Simulation summary

* CoAl (Pm-3m), antisite disorder, long-range order parameter 0.00, where 1 is ordered and 0 random, begun with parallel moments: GGA-PBEsol (remark: the lattice partly rebuilt itself on relaxing; a cell changed shape, which a film might not allow) typical distance from Al to the nearest Al 2.57 Å, typical distance from Al to the nearest Co 2.38 Å, typical distance from Co to the nearest Co 2.44 Å